With PBE+SOC, we obtain for the gallium aluminum oxide Ga$_{3}$AlO$_{6}$ in Cm, #8 (under biaxial strain of +1% in the (100) plane) a harmonic mean of the directional hole effective masses of 3.528 m_0.
Calculations on intermetallic Ta$_{3}$Ga in Cmmm, #65 with revPBE (remark: doubtful: it includes the strain energy of another functional's geometry) yield a ΔH$_{f}$ of -0.06 eV/atom.
Calculations on the tantalum tungsten molybdenum nitride TaWMoN$_{3}$ in P3m1, #156 (under biaxial strain of -1% in the (0001) plane) with DFT-PBE yield a lattice parameter along the a axis of 2.878 Å, a cell parameter along the c axis of 8.692 Å, a mass per unit volume of 13.39 g/cm³, an average nearest-neighbor distance ⟨d$_{NN}$⟩ of 2.189 Å, a shortest Mo–neighbor distance in the first coordination shell of 2.216 Å and a longest Mo–neighbour distance in the first coordination sphere of 2.228 Å.
Calculations on Ga3Al3N4P2 in Cm (-3.6% biaxial strain in the (001) plane, other dimensions held) with rev-vdW-DF2 yield a calculated E$_{gap}$ of 0.00 eV.